Calculated properties

Crystal  Space group  Theory  Result
ZrAu4Zn3  R-3m  r2SCAN  electronic density of states N(E_F) with SO coupling 0.41 per eV per atom
tetragonal barium palladium antimonide (BaPd₂Sb₂)  #129  r2SCAN  electronic density of states N(E_F) with SO coupling 0.51 per eV per atom
monoclinic Fe-Ni-Pt compound FeNiPt₃  #15  r2SCAN  electronic density of states N(E_F) with SO coupling 0.85 per eV per atom; cohesive energy with SOC 5.14 eV/atom
orthorhombic Co-Rh-Ir compound CoRh₂Ir  #47  r2SCAN  electronic density of states N(E_F) with SO coupling 1.15 per eV per atom; cohesive energy with SOC 5.36 eV/atom
cubic iridium platinum germanide (IrPtGe)  #216  r2SCAN  electronic density of states N(E_F) with SO coupling 0.32 per eV per atom
orthorhombic Sr-Ga-Sn compound Sr₂GaSn₆  #38  r2SCAN  electronic density of states N(E_F) with SO coupling 0.29 per eV per atom
orthorhombic Ni-Pd-Sn compound Ni₃Pd₃Sn₂  #47  r2SCAN  electronic density of states N(E_F) with SO coupling 0.43 per eV per atom
Ba12Pt5Au  C2/m  r2SCAN+rVV10  electronic density of states N(E_F) with SO coupling 0.55 per eV per atom
rhombohedral rubidium manganese scandium telluride (Rb₃MnSc₃Te₈)  #166  r2SCAN+rVV10  electronic density of states N(E_F) with SO coupling 0.23 per eV per atom
orthorhombic Sc-Au-Al compound Sc₆AuAl₅  #65  r2SCAN  electronic density of states N(E_F) with SO coupling 0.51 per eV per atom
orthorhombic Hg₂GeSe  #31  r2SCAN+rVV10  electronic density of states N(E_F) with SO coupling 0.16 per eV per atom
Ca2Au3P  Pmm2  r2SCAN  electronic density of states N(E_F) with SO coupling 0.36 per eV per atom
orthorhombic Mo-Pt compound MoPt  #38  r2SCAN  electronic density of states N(E_F) with SO coupling 0.69 per eV per atom
Ta4Ru  I4/m  r2SCAN  electronic density of states N(E_F) with SO coupling 0.57 per eV per atom; cohesive energy with SOC 7.49 eV/atom
hexagonal Ca-Pt-Zn compound Ca₂PtZn₃  #194  r2SCAN  electronic density of states N(E_F) with SO coupling 0.48 per eV per atom; cohesive energy with SOC 2.87 eV/atom
tetragonal Ba-In-Sn compound BaIn₂Sn₂  #139  r2SCAN  electronic density of states N(E_F) with SO coupling 0.45 per eV per atom
tetragonal FeUGeN  #129  r2SCAN  electronic density of states N(E_F) with SO coupling 0.81 per eV per atom
tetragonal lanthanum nickel gold germanide (La₂Ni₄AuGe₃)  #115  r2SCAN  electronic density of states N(E_F) with SO coupling 0.71 per eV per atom
tetragonal barium thallium antimonide (BaTl₂Sb)  #99  r2SCAN+rVV10  electronic density of states N(E_F) with SO coupling 0.35 per eV per atom
monoclinic tungsten chromium boride (W₂Cr₃B₄)  #14  r2SCAN  electronic density of states N(E_F) with SO coupling 0.55 per eV per atom; cohesive energy with SOC 5.98 eV/atom
monoclinic Ba-Ag-Sn compound Ba₃AgSn₃  #12  r2SCAN  electronic density of states N(E_F) with SO coupling 0.40 per eV per atom
monoclinic palladium gold antimonide (Pd₈AuSb₂)  #8  r2SCAN  electronic density of states N(E_F) with SO coupling 0.45 per eV per atom
Sc2RhIr  P4/mmm  r2SCAN  electronic density of states N(E_F) with SO coupling 0.24 per eV per atom; cohesive energy with SOC 6.01 eV/atom
Ti4SbAs2P  P-3m1  r2SCAN  electronic density of states N(E_F) with SO coupling 0.60 per eV per atom